{"compound": "intermetallic TiCuAl", "space_group": "P4/nmm", "method": "MACE-MPA-0 (machine-learned potential)", "remark": "without LO-TO splitting", "highest zone-center phonon [cm-1]": 297}
{"compound": "In2GaN2As", "space_group": "P3m1", "system": "under +1.5% shear between [1-100] and [11-20]", "method": "PBEsol", "remark": "without LO-TO splitting", "highest zone-center phonon [cm-1]": 582}
{"compound": "AlB2PAs2", "space_group": "Imm2", "system": "ε_[010] = +3.6%, uniaxial", "method": "PBEsol", "remark": "without LO-TO splitting", "highest zone-center phonon [cm-1]": 661}
{"compound": "Na2CuSbS4", "space_group": "I-42m", "method": "r²SCAN", "remark": "without LO-TO splitting", "highest zone-center phonon [cm-1]": 348}
{"compound": "Al4N3P", "space_group": "Cm", "system": "under +1.5% shear between [010] and [100]", "method": "HSE06", "remark": "without LO-TO splitting", "highest zone-center phonon [cm-1]": 666}
{"compound": "L12 ZrPt3", "space_group": "Pm-3m", "system": "-0.75% biaxial strain in the (001) plane", "method": "MACE-MPA-0 (machine-learned potential)", "remark": "without LO-TO splitting", "highest zone-center phonon [cm-1]": 191}
{"compound": "strontium phosphide SrP", "space_group": "Immm", "system": "in the unit cell of SrAs", "method": "r²SCAN", "remark": "without LO-TO splitting", "highest zone-center phonon [cm-1]": 395}
{"compound": "Sc5SbAs4", "space_group": "Immm", "method": "PBEsol", "remark": "without LO-TO splitting", "highest zone-center phonon [cm-1]": 298}
{"compound": "lithium copper titanium sulfide LiCu3TiS4", "space_group": "P-43m", "method": "r²SCAN", "remark": "without LO-TO splitting", "highest zone-center phonon [cm-1]": 444}
{"compound": "GeSn3O8", "space_group": "C2/m", "method": "r²SCAN", "remark": "without LO-TO splitting", "highest zone-center phonon [cm-1]": 784}
{"compound": "barium fluorosilicate (BaSiF6)", "space_group": "R-3m", "system": "ε_[0001] = +3%, uniaxial", "method": "HSE06", "remark": "without LO-TO splitting", "highest zone-center phonon [cm-1]": 715}
{"compound": "niobium germanide Nb7Ge", "space_group": "Pm-3", "method": "PET-OMat-S (machine-learned potential)", "remark": "without LO-TO splitting", "highest zone-center phonon [cm-1]": 265}
{"compound": "CdSnSTe", "space_group": "Pmm2", "method": "PBEsol", "remark": "without LO-TO splitting", "highest zone-center phonon [cm-1]": 232}
{"compound": "Ti2NiPt", "space_group": "P4mm", "method": "PBEsol", "remark": "without LO-TO splitting", "highest zone-center phonon [cm-1]": 272}
{"compound": "K2Na2MgZn3P4", "space_group": "Fmm2", "system": "ε_[100] = +3%, uniaxial", "method": "HSE06", "remark": "without LO-TO splitting", "highest zone-center phonon [cm-1]": 337}
{"compound": "Sn2Si2CGe3", "space_group": "Amm2", "system": "at 2 GPa", "method": "r²SCAN", "remark": "without LO-TO splitting", "highest zone-center phonon [cm-1]": 537}
{"compound": "indium aluminum nitride InAl3N4", "space_group": "Amm2", "system": "-1.5% biaxial strain parallel to (001)", "method": "PBEsol", "remark": "without LO-TO splitting", "highest zone-center phonon [cm-1]": 752}
{"compound": "intermetallic RuIn2", "space_group": "Fddd", "system": "at 3 gigapascals", "method": "r²SCAN", "remark": "without LO-TO splitting", "highest zone-center phonon [cm-1]": 233}
{"compound": "intermetallic NiSn", "space_group": "P2_1/m", "system": "in the unit cell of CuSn", "method": "r²SCAN", "remark": "without LO-TO splitting", "highest zone-center phonon [cm-1]": 197}
{"compound": "ScPtCuIn", "space_group": "F-43m", "system": "on the lattice of ScPtPdIn", "method": "HSE06", "remark": "without LO-TO splitting", "highest zone-center phonon [cm-1]": 217}
{"compound": "1T-vanadium diselenide", "space_group": "P-3m1", "system": "+1.6% biaxial strain parallel to (0001)", "method": "HSE06+D3(BJ)", "remark": "without LO-TO splitting", "highest zone-center phonon [cm-1]": 344}
{"compound": "KYIn2I5Cl", "space_group": "P1", "method": "r²SCAN", "remark": "without LO-TO splitting", "highest zone-center phonon [cm-1]": 247}
{"compound": "magnesium beryllium oxide Mg2BeO3", "space_group": "Cc", "method": "PBEsol", "remark": "without LO-TO splitting", "highest zone-center phonon [cm-1]": 693}
{"compound": "Ti", "space_group": "P6/mmm", "method": "HSEsol", "remark": "without LO-TO splitting", "highest zone-center phonon [cm-1]": 256}